DFT results

compound  space group  case  functional  remark  formation energy [eV]
Al₆TiSc  P4/mmm  V(Al) (q = 0) (next to 8 Al, 2 Sc and 2 Ti), 32-atom supercell, elemental reference states  DFT-r2SCAN  -  1.33
Ge₅Si₁₁  Cm  V(Ge) (q = 0) (site 4 of 5), Ge-rich environment, 32 atoms per supercell  WC  doubtful: it includes the strain energy of another functional's geometry  2.65
Ru₂CaO₆  P-31m  Ca(Ru) (q = 0), 27-atom supercell, elemental reference states  DFT-PBEsol  doubtful: a missing or small moment may come from starting with too little spin, or none  -1.97
PdHfSi  P2₁/m  V(Si) (q = 0) (next to 6 Hf and 3 Pd), 36-atom supercell, elemental reference states  DFT-r2SCAN  -  3.61